Computed values

| Compound | Symmetry | Theory | Magnetic moment [μB/atom] |
|---|---|---|---|
| LaAgTiO₄ | P4/nmm | r2SCAN | 0.00 |
| LaEuAl₂O₆ | Imm2 | r2SCAN | 0.60 |
| CsLiHgS₂ | I4̄m2 | r2SCAN+rVV10 | 0.00 |
| CsFeO2 | Fd-3m | HSE06 | 0.00 |
| Bi₂ZnO₄ | Cmmm | optB86b-vdW | 0.00 |
| Cu₂Hg₄S₅ | Amm2 | r2SCAN | 0.00 |
| LuPaPt₂ | P2₁/m | r2SCAN | 0.00 |
| Na2Li2PbO4 | C2 | r2SCAN | 0.00 |
| Ti₃CoOsCu | P3m1 | r2SCAN | 0.10 |
| Y4GeS2Br4 | P-3m1 | r2SCAN | 0.00 |
| CsPb3(B3O6)(SO4)2 | P3m1 | r2SCAN+rVV10 | 0.00 |
| LiBaAsP₆ | P1̄ | r2SCAN | 0.00 |
| Ca₂GaAs | Cmcm | r2SCAN | 0.00 |
| Sr₂Cr₃As₂O₂ | I4/mmm | r2SCAN+rVV10 | 0.00 |
| LiCN | Pmmn | HSE06 | 0.00 |
| cubic TlMnCl₃ | - | HSE06 | 0.00 |
| MnO₂ | Fd3̄m | PBE+U | 1.00 |
| Fe3VO6 | R-3 | PBE+U | 0.30 |
| YZr₅C₂N | P3m1 | rev-vdW-DF2 | 0.00 |
| CuAlCl₄ | P4̄2c | r2SCAN+D4 | 0.00 |
| ThAuAs₂ | I4/mmm | r2SCAN | 0.00 |
| Rb₂PdBr₄ | P4/mmm | PBE | 0.00 |
| Re₂NiRu | Cmcm | r2SCAN | 0.00 |
| CuSe₆Cl₂ | P1̄ | r2SCAN+rVV10 | 0.00 |
| TiNbO4 | I-4m2 | r2SCAN | 0.11 |
| W₂CCl₂ | R3̄m | r2SCAN+rVV10 | 0.00 |
| TeO2 | P21 | HSE06 | 0.00 |
| KAgF₃ | Pm3̄m | r2SCAN | 0.00 |
| Gd₂Re₂Si₂C | C2/m | r2SCAN | 0.00 |
| Na₅Bi₂ | R3̄m | r2SCAN | 0.00 |
| Na₃Ca₂Ac₃S₈ | R3̄m | r2SCAN | 0.00 |
| LiAlF4 | Pnc2 | HSE06 | 0.00 |